Compound & Space group & Case & Method & Calculated excess of a free layer's least direct gap over its band gap [eV] & Depth of a free layer's highest filled level below the vacuum's [eV] & Step in the vacuum level across a free layer [eV] & Calculated excess of a free layer's band gap over the crystal's [eV] & Net moment of a free layer [μB per nm²] \\
\hline
Pb$_2$SnIF$_5$ & P4mm, no. 99 & - & optB86b-vdW & 0.38 & 6.09 & 1.29 & 0.16 & 0 \\
LiCdI$_3$ & P3m1, no. 156 & - & vdW-DF3-opt2 & 0.23 & 6.30 & 1.43 & -0.23 & 0 \\
LiCN & P4/nmm, no. 129 & - & rev-vdW-DF2 & 0.12 & 8.85 & 0.00 & 1.49 & 0 \\
BiI3-type FeCl$_3$ & - & - & r2SCAN+U+rVV10 & 0.22 & 8.04 & 0.00 & 0.00 & 31.2 \\
YHCl2 & P63/mmc & - & rev-vdW-DF2 & 0.08 & 7.51 & 0.00 & 0.35 & 0 \\
YBiPoSe$_2$ & R3m, no. 160 & - & optB86b-vdW & 0.23 & 5.68 & 1.84 & 0.46 & 0 \\
CuPtTe2Cl & P3m1 & - & r2SCAN+rVV10 & 0.36 & 5.21 & 1.04 & 0.06 & 0 \\
orthorhombic GeS & Pnma, no. 62 & - & rev-vdW-DF2 & 0.27 & 5.44 & 0.00 & 1.67 & 0 \\
AuGaSe$_2$ & Ibam, no. 72 & orbitals: Au Ga Se & r2SCAN+rVV10 & 0.00 & 5.32 & 0.00 & 1.08 & 0 \\
GaSbTe & Pmc2$_1$, no. 26 & - & rev-vdW-DF2 & 0.00 & 5.16 & 0.00 & 0.23 & 0 \\
Bi2Ge2PoTe4 & P3m1 & - & r2SCAN+D4 & 0.10 & 4.74 & 1.24 & 0.09 & 0 \\
AsTe$_2$ & C2, no. 5 & - & r2SCAN+rVV10 & 0.33 & 4.86 & 0.00 & 0.51 & 0 \\